{"compound": "Al3Nb", "space_group": "I4/mmm", "system": "random distribution of Nb on the Al sublattice, D022 structure, 3.1 per 100 lattice sites, or 4% of the Al sites", "method": "PBEsol", "density [g/cm³]": 4.76, "ΔV/V0 vs. the defect-free crystal with equal site count (uncertainty ≥ 0.5 percentage points) [%]": 1.2}
{"compound": "gaseous InF3(OMe2)", "system": "name: (dimethyl ether)trifluoroindium", "method": "binary-encounter-Bethe (BEB) theory on Hartree-Fock orbitals with an ωB97M-V threshold", "remark": "not checked against measurements", "total ionisation cross section σ_ion for 200 eV electrons [Å²]": 11.3, "total ionisation cross section σ_ion for 500 eV electrons [Å²]": 7.38, "total ionisation cross section σ_ion for 1000 eV electrons [Å²]": 4.68}
{"compound": "NaPd3H2", "space_group": "Cmmm", "system": "r2SCAN structure, axes c < a < b", "method": "r2SCAN+SOC", "Sharvin conductance per unit area through the (001) plane [×10¹⁵ S/m²]": 0.626, "Sharvin conductance per unit area through the (100) plane [×10¹⁵ S/m²]": 0.362, "Sharvin conductance per unit area through the (010) plane [×10¹⁵ S/m²]": 0.443, "Sharvin conductance per unit area through the (110) plane [×10¹⁵ S/m²]": 0.370, "Sharvin conductance per unit area through the (101) plane [×10¹⁵ S/m²]": 0.584, "Sharvin conductance per unit area through the (011) plane [×10¹⁵ S/m²]": 0.604}
{"compound": "amorphous gallium zinc oxide with an atomic Ga:Zn ratio of 1:1", "system": "O atom (bonded to 2 Ga and 1 Zn; 3.82 Å from the defect) at interstitial H (charge -1; as a hydroxyl; nearest metals Ga at 2.4 Å, Zn at 2.4 Å, Ga at 2.7 Å, Ga at 2.8 Å and Ga at 2.8 Å)", "method": "HSE06 on r2SCAN geometries", "remark": "such values missed their lab check; a learned potential made the glass; metals trap two of the electrons, and in HSE06 such forms are almost never as stable as charge +1; includes a lasting rearrangement of the glass", "C_Q(¹⁷O) [MHz]": 3.97}